Calculated properties

Hf₃V (space group Fm3̄m)
functional: r²SCAN
remark: doubtful: the cell and its end members may not have kept one structure
mixing energy relative to V and Hf in the Im3̄m structure: 129.4 meV atom⁻¹